| Compound | System | Method | Remark | Result |
|---|---|---|---|---|
| amorphous indium gallium zinc oxide with an atomic ratio of In:Ga:Zn = 4:1:1 | O atom (bonded to 2 In, 1 Ga and 1 Zn at 1.99 to 2.17 Å), quenched structure 5, no defects | LAK on r2SCAN geometries | such values missed their lab check; a learned potential made the glass; the sign means little, as η is near 1 | ¹⁷O quadrupole coupling C_Q (eQV_zz/h) -1.90 MHz |
| non-crystalline Ga-Zn oxide of metal composition Ga:Zn = 5:1 | O atom (bonded to 4 Ga; 2.79 Å from the defect) at an O vacancy (charge 0; the missing O was bonded to 3 Ga; nearest metals Ga at 1.5 Å, Ga at 1.5 Å, Ga at 2.4 Å, Ga at 2.9 Å and Ga at 3.3 Å) | LAK on r2SCAN geometries | such values missed their lab check; a learned potential made the glass | ¹⁷O quadrupole coupling C_Q (eQV_zz/h) -2.24 MHz |
| amorphous indium gallium zinc oxide with an atomic ratio of In:Ga:Zn = 2:3:1 | O atom (bonded to 2 In, 1 Ga and 1 Zn at 1.89 to 2.27 Å), quenched structure 6, no defects | LAK on r2SCAN geometries | such values missed their lab check; a learned potential made the glass | ¹⁷O quadrupole coupling C_Q (eQV_zz/h) -3.00 MHz |
| non-crystalline In-Ga oxide of metal composition In:Ga = 1:1 | O atom (bonded to 1 In and 2 Ga; 3.04 Å from the defect) at interstitial H (charge -1; as a hydroxyl; nearest metals Ga at 2.4 Å, In at 2.5 Å, In at 2.6 Å, Ga at 3.1 Å and In at 3.2 Å) | HSE06 on r2SCAN geometries | such values missed their lab check; a learned potential made the glass; metals trap two of the electrons, and in HSE06 such forms are almost never as stable as charge +1; includes a lasting rearrangement of the glass | ¹⁷O quadrupole coupling C_Q (eQV_zz/h) 4.88 MHz |
| amorphous In-Ga-Zn oxide (In:Ga:Zn = 5:1:3) | O atom (bonded to 2 In and 2 Zn at 1.99 to 2.19 Å), defect-free, quenched sample 6 | r2SCAN with semicore states | such values missed their lab check; a learned potential made the glass | ¹⁷O quadrupole coupling C_Q (eQV_zz/h) 3.38 MHz |
| non-crystalline In-Zn oxide of metal composition In:Zn = 1:2 | O atom (bonded to 1 In and 3 Zn at 1.95 to 2.26 Å), quenched structure 7, no defects | r2SCAN with semicore states | such values missed their lab check; a learned potential made the glass; the sign means little, as η is near 1 | ¹⁷O quadrupole coupling C_Q (eQV_zz/h) -2.70 MHz |
| non-crystalline In-Ga oxide of metal composition In:Ga = 2:1 | O atom (bonded to 2 In and 1 Ga; 3.72 Å from the defect) at interstitial H (charge -1; as H on metal; nearest metals In at 1.7 Å, Ga at 2.6 Å, In at 2.8 Å, In at 3.0 Å and In at 3.4 Å) | HSE06 on r2SCAN geometries | such values missed their lab check; a learned potential made the glass; usually not the lowest form at this charge; includes a lasting rearrangement of the glass | ¹⁷O quadrupole coupling C_Q (eQV_zz/h) 4.95 MHz |
| amorphous In-Ga-Zn oxide (In:Ga:Zn = 1:3:6) | O atom (neighbours Ga at 1.82 Å (which has 4 O), Zn at 1.91 Å (4 O), In at 2.17 Å (5 O); 2.77 Å from the defect) at interstitial H (charge -1; as H on metal; nearest metals In at 1.8 Å, Zn at 1.9 Å, Zn at 2.5 Å, Zn at 3.0 Å and Zn at 3.0 Å) | HSE06 on r2SCAN geometries | such values missed their lab check; a learned potential made the glass; usually not the lowest form at this charge | ¹⁷O quadrupole coupling C_Q (eQV_zz/h) 4.72 MHz; η (EFG) 0.27 |
| amorphous Ga-Zn oxide (Ga:Zn = 1:5) | O atom (bonded to 4 Zn; 2.84 Å from the defect) at an O vacancy (charge +2; the missing O was bonded to 4 Zn; nearest metals Zn at 1.9 Å, Zn at 2.0 Å, Zn at 2.3 Å, Zn at 2.4 Å and Ga at 2.9 Å) | r²SCAN | such values missed their lab check; a learned potential made the glass | ¹⁷O quadrupole coupling C_Q (eQV_zz/h) -2.45 MHz; η (EFG) 0.61 |
| non-crystalline In-Zn oxide of metal composition In:Zn = 1:3 | O atom (bonded to 3 In and 1 Zn; 3.53 Å from the defect) at interstitial H (charge -1; as H on metal; nearest metals In at 1.8 Å, Zn at 2.5 Å, Zn at 2.6 Å, Zn at 2.7 Å and Zn at 3.2 Å) | HSE06 on r2SCAN geometries | such values missed their lab check; a learned potential made the glass; usually not the lowest form at this charge | ¹⁷O quadrupole coupling C_Q (eQV_zz/h) -2.76 MHz |
| non-crystalline In-Ga oxide of metal composition In:Ga = 1:5 | O atom (bonded to 1 In and 2 Ga at 1.80 to 2.46 Å), quenched structure 6, no defects | r2SCAN with semicore states | such values missed their lab check; a learned potential made the glass | ¹⁷O quadrupole coupling C_Q (eQV_zz/h) -4.91 MHz |
| amorphous In-Zn oxide (In:Zn = 5:1) | O atom (bonded to 4 In; 2.70 Å from the defect) at an O vacancy (charge 0; the missing O was bonded to 4 In; nearest metals In at 1.9 Å, In at 1.9 Å, In at 2.3 Å, In at 2.4 Å and In at 3.8 Å) | HSE06 on r2SCAN geometries | such values missed their lab check; a learned potential made the glass; it may ionize in a larger cell | ¹⁷O quadrupole coupling C_Q (eQV_zz/h) 2.93 MHz |
| amorphous indium gallium zinc oxide with an atomic ratio of In:Ga:Zn = 3:2:1 | O atom (bonded to 2 In and 2 Ga; 2.43 Å from the defect) at an O vacancy holding two H (charge +2; as one H on metal and a hydroxyl; the missing O was bonded to 2 In and 2 Ga; nearest metals Ga at 1.7 Å, In at 2.3 Å, In at 2.4 Å, Ga at 2.6 Å and In at 3.5 Å) | LAK on r2SCAN geometries | such values missed their lab check; a learned potential made the glass | ¹⁷O quadrupole coupling C_Q (eQV_zz/h) -2.05 MHz |
| amorphous Ga-Zn oxide (Ga:Zn = 1:1) | O atom (bonded to 2 Ga and 1 Zn; 2.81 Å from the defect) at interstitial H (charge -1; as H on metal; nearest metals Zn at 1.6 Å, Zn at 1.8 Å, Ga at 3.1 Å, Ga at 3.2 Å and Zn at 3.3 Å) | LAK on r2SCAN geometries | such values missed their lab check; a learned potential made the glass; usually not the lowest form at this charge | ¹⁷O quadrupole coupling C_Q (eQV_zz/h) 5.52 MHz |
| non-crystalline Ga-Zn oxide of metal composition Ga:Zn = 1:2 | O atom (bonded to 1 Ga and 3 Zn; 2.63 Å from the defect) at an O vacancy holding one H (charge -1; as H on metal; the missing O was bonded to 2 Ga and 1 Zn; nearest metals Zn at 1.8 Å, Ga at 1.9 Å, Ga at 2.1 Å, Zn at 2.7 Å and Ga at 3.4 Å) | LAK on r2SCAN geometries | such values missed their lab check; a learned potential made the glass; metals trap two of the electrons, and in HSE06 such forms are almost never as stable as charge +1 | ¹⁷O quadrupole coupling C_Q (eQV_zz/h) -1.37 MHz |
| non-crystalline Ga-Zn oxide of metal composition Ga:Zn = 2:1 | O atom (bonded to 3 Ga; 2.96 Å from the defect) at interstitial H (charge -1; as a hydroxyl; nearest metals Ga at 2.4 Å, Ga at 2.4 Å, Ga at 2.6 Å, Ga at 2.9 Å and Ga at 3.0 Å) | r²SCAN | such values missed their lab check; a learned potential made the glass; metals trap two of the electrons; includes a lasting rearrangement of the glass | ¹⁷O quadrupole coupling C_Q (eQV_zz/h) 4.42 MHz; η (EFG) 0.51 |
| amorphous indium gallium zinc oxide with an atomic ratio of In:Ga:Zn = 1:4:1 | O atom (bonded to 1 In and 2 Ga; 2.82 Å from the defect) at an O vacancy holding one H (charge -1; as H on metal; the missing O was bonded to 3 Ga; nearest metals Ga at 1.5 Å, Ga at 2.1 Å, Ga at 2.4 Å, Ga at 3.7 Å and Ga at 3.8 Å) | HSE06 on r2SCAN geometries | such values missed their lab check; a learned potential made the glass; metals trap two of the electrons, and in HSE06 such forms are almost never as stable as charge +1 | ¹⁷O quadrupole coupling C_Q (eQV_zz/h) 5.44 MHz |
| amorphous InGaZnO₄ (a-InGaZnO₄) | O atom (neighbours Ga at 1.91 Å (which has 3 O), Zn at 1.97 Å (4 O), In at 2.20 Å (6 O), Zn at 2.24 Å (5 O); 2.88 Å from the defect) at an O vacancy holding one H (charge -1; as H on metal; the missing O was bonded to 1 In, 1 Ga and 1 Zn; nearest metals Zn at 1.7 Å, In at 1.9 Å, Ga at 2.3 Å, Ga at 2.6 Å and Ga at 3.1 Å) | LAK on r2SCAN geometries | such values missed their lab check; a learned potential made the glass; it may ionize in a larger cell; metals trap two of the electrons, and in HSE06 such forms are almost never as stable as charge +1 | ¹⁷O quadrupole coupling C_Q (eQV_zz/h) -1.39 MHz; η (EFG) 0.80 |
| amorphous indium gallium zinc oxide with an atomic ratio of In:Ga:Zn = 2:1:3 | O atom (bonded to 1 In and 3 Zn at 1.93 to 2.20 Å), quenched structure 7, no defects | LAK on r2SCAN geometries | such values missed their lab check; a learned potential made the glass | ¹⁷O quadrupole coupling C_Q (eQV_zz/h) -1.60 MHz |
| amorphous In2O3 | O atom (bonded to 3 In; 2.64 Å from the defect) at interstitial H (charge -1; as H on metal; nearest metals In at 1.7 Å, In at 2.2 Å, In at 2.6 Å, In at 2.8 Å and In at 2.9 Å) | LAK on r2SCAN geometries | such values missed their lab check; a learned potential made the glass; usually not the lowest form at this charge | ¹⁷O quadrupole coupling C_Q (eQV_zz/h) 3.22 MHz |
| amorphous Ga2O3 | O atom (neighbours Ga at 1.86 Å (which has 4 O), Ga at 1.87 Å (4 O), Ga at 1.92 Å (4 O); 2.07 Å from the defect) at an O vacancy (charge +2; the missing O was bonded to 3 Ga; nearest metals Ga at 2.1 Å, Ga at 2.2 Å, Ga at 3.0 Å, Ga at 3.1 Å and Ga at 3.3 Å) | HSE06 on r2SCAN geometries | such values missed their lab check; a learned potential made the glass | ¹⁷O quadrupole coupling C_Q (eQV_zz/h) 7.43 MHz; η (EFG) 0.21 |
| non-crystalline In-Ga oxide of metal composition In:Ga = 1:2 | O atom (bonded to 1 In and 2 Ga at 1.85 to 2.22 Å), quenched structure 8, no defects | LAK on r2SCAN geometries | such values missed their lab check; a learned potential made the glass | ¹⁷O quadrupole coupling C_Q (eQV_zz/h) 5.33 MHz |
| amorphous indium gallium zinc oxide with an atomic ratio of In:Ga:Zn = 5:1:6 | O atom (bonded to 1 In and 3 Zn at 1.90 to 2.38 Å), quenched structure 7, no defects | r2SCAN with semicore states | such values missed their lab check; a learned potential made the glass | ¹⁷O quadrupole coupling C_Q (eQV_zz/h) -2.65 MHz |
| amorphous In-Ga-Zn oxide (In:Ga:Zn = 3:1:1) | O atom (bonded to 2 In and 2 Zn; to 2 In and 1 Zn without the defect; 3.59 Å from the defect) at interstitial H (charge -1; as H on metal; nearest metals Ga at 1.8 Å, In at 1.9 Å, Zn at 3.0 Å, In at 3.4 Å and In at 3.4 Å) | r²SCAN | such values missed their lab check; a learned potential made the glass; usually not the lowest form at this charge | ¹⁷O quadrupole coupling C_Q (eQV_zz/h) 4.33 MHz; η (EFG) 0.20 |
| amorphous In-Ga-Zn oxide (In:Ga:Zn = 1:2:1) | O atom (bonded to 3 In; 3.12 Å from the defect) at an O vacancy holding two H (charge 0; as two H on metals; the missing O was bonded to 2 In, 1 Ga and 1 Zn; nearest metals Zn at 2.1 Å, In at 2.2 Å, Ga at 2.3 Å, In at 2.4 Å and In at 3.3 Å) | r²SCAN | such values missed their lab check; a learned potential made the glass | ¹⁷O quadrupole coupling C_Q (eQV_zz/h) 4.73 MHz; η (EFG) 0.56 |
| amorphous indium gallium zinc oxide with an atomic ratio of In:Ga:Zn = 2:1:2 | O atom (bonded to 3 In; 3.87 Å from the defect) at interstitial H (charge -1; as H on metal; nearest metals In at 1.8 Å, Zn at 1.9 Å, Ga at 2.7 Å, Zn at 2.8 Å and In at 3.6 Å) | HSE06 on r2SCAN geometries | such values missed their lab check; a learned potential made the glass; usually not the lowest form at this charge; includes a lasting rearrangement of the glass | ¹⁷O quadrupole coupling C_Q (eQV_zz/h) 4.74 MHz |
| amorphous In-Zn oxide (In:Zn = 2:1) | O atom (bonded to 2 In and 2 Zn; 2.87 Å from the defect) at interstitial H (charge -1; as a hydroxyl; nearest metals Zn at 2.5 Å, Zn at 2.6 Å, In at 2.7 Å, In at 2.8 Å and In at 2.9 Å) | HSE06 on r2SCAN geometries | such values missed their lab check; a learned potential made the glass; metals trap two of the electrons, and in HSE06 such forms are almost never as stable as charge +1; includes a lasting rearrangement of the glass | ¹⁷O quadrupole coupling C_Q (eQV_zz/h) 2.20 MHz |
| amorphous In-Ga-Zn oxide (In:Ga:Zn = 1:1:2) | O atom (bonded to 1 Ga and 2 Zn; 1.80 Å from the defect) at interstitial H (charge -1; as a hydroxyl; nearest metals Zn at 2.5 Å, Zn at 2.6 Å, Ga at 2.7 Å, In at 2.9 Å and Zn at 3.0 Å) | HSE06 on r2SCAN geometries | such values missed their lab check; a learned potential made the glass; metals trap two of the electrons, and in HSE06 such forms are almost never as stable as charge +1; includes a lasting rearrangement of the glass | ¹⁷O quadrupole coupling C_Q (eQV_zz/h) -4.06 MHz |
| amorphous In-Ga-Zn oxide (In:Ga:Zn = 1:3:2) | O atom (bonded to 1 In, 2 Ga and 1 Zn; to 1 In, 1 Ga and 1 Zn without the defect; 3.64 Å from the defect) at an O vacancy (charge 0; the missing O was bonded to 2 Ga and 2 Zn; nearest metals Zn at 1.5 Å, Ga at 1.5 Å, Zn at 2.3 Å, Ga at 2.3 Å and Ga at 3.5 Å) | LAK on r2SCAN geometries | such values missed their lab check; a learned potential made the glass; the sign means little, as η is near 1 | ¹⁷O quadrupole coupling C_Q (eQV_zz/h) 3.04 MHz |